First-principles data

formula; symmetry; system; functional; remark; result
cubic MgO; Fm-3m, #225; Cl in an interstitial position (Cl(i)), μ_i = μ_i(pure element) for every species; HSE06; "a lower state may be missing; the guest may have taken a host atom's site; not checked against measurements"; "formation energy (E_F = E_g/2) 6.85 eV; stable charge state q at midgap E_F 1 e; formation energy at the VBM for charge state +1 3.58 eV"
ZrO2; P42/nmc; Ga on Zr's site, with the pure elements as reservoirs; HSE06; "a hybrid suits this metal reservoir poorly; not checked against measurements"; "formation energy (E_F = E_g/2) 5.81 eV; stable charge state q at midgap E_F -1 e; formation energy at the VBM for charge state +1 5.70 eV; formation energy at the VBM for charge state -1 8.68 eV; formation energy at the VBM for charge state -3 19.47 eV"
wurtzite ZnO; P63mc, #186; substitutional Pb on the Zn site (Pb(Zn)), μ_i = μ_i(pure element) for every species; rev-vdW-DF2 with HSE06 band edges; not checked against measurements; "formation energy (E_F = E_g/2) 1.75 eV; stable charge state q at midgap E_F 1 e"
rutile SnO2; P42/mnm, #136; substitutional Rh on the Sn site (Rh(Sn)), μ_i = μ_i(pure element) for every species; rev-vdW-DF2 with HSE06 band edges; not checked against measurements; "formation energy (E_F = E_g/2) 3.02 eV; stable charge state q at midgap E_F 1 e"
3R-MoS2; R3m, #160; substitutional Zn on the Mo site (Zn(Mo)), μ_i = μ_i(pure element) for every species; rev-vdW-DF2 with HSE06 band edges; not checked against measurements; "formation energy (E_F = E_g/2) 5.01 eV; stable charge state q at midgap E_F -1 e"
α-TeO2; P41212; interstitial Al, with the pure elements as reservoirs; rev-vdW-DF2 with HSE06 band edges; "a lower state may be missing; not checked against measurements"; "formation energy (E_F = E_g/2) -2.71 eV; stable charge state q at midgap E_F 3 e"
tetragonal PbTiO3; P4mm, #99; P in an interstitial position (P(i)), μ_i = μ_i(pure element) for every species; HSE06; "a lower state may be missing; not checked against measurements"; "formation energy (E_F = E_g/2) 1.18 eV; stable charge state q at midgap E_F 3 e; formation energy at the VBM for charge state +3 -3.54 eV; formation energy at the VBM for charge state -1 6.36 eV"
cubic SrTiO3; Pm-3m, #221; substitutional Al on the Sr site (Al(Sr)), μ_i = μ_i(pure element) for every species; r²SCAN with HSE06 band edges; not checked against measurements; "formation energy (E_F = E_g/2) 1.48 eV; stable charge state q at midgap E_F 1 e"